formula & symmetry & method & electron effective mass m* [m₀] \\
\hline
Rb3WI2F6 & C2/m, no. 12 & r2SCAN+U & 42.00 \\
FeC6O2N6H8 & C2/m, no. 12 & r2SCAN+rVV10 & 25.00 \\
TbDyAg2O4 & P-3m1, no. 164 & DFT-r2SCAN & 0.60 \\
Fr2SnI6 & Fm-3m, no. 225 & r2SCAN+rVV10 & 0.24 \\
Ba2UO3N & Immm, no. 71 & DFT-r2SCAN & 0.96 \\
Y4Ge3S12 & R3c, no. 161 & DFT-r2SCAN & 3.60 \\
La2MoO6 & I41/acd & DFT-r2SCAN & 3.20 \\
ordered Hg0.5Cd0.5Te & I-42d, no. 122 & r2SCAN+rVV10 & 0.04 \\
C14H8N6Ni2 & C2/c, no. 15 & r2SCAN+rVV10 & 2.80 \\
Na2Pb3S4 & C2/m, no. 12 & r2SCAN+rVV10 & 0.49 \\
C12H6N4 & P2_1/c, no. 14 & r2SCAN+rVV10 & 6.90 \\
MgMoF5 & C2/c & r2SCAN+U & 3.30 \\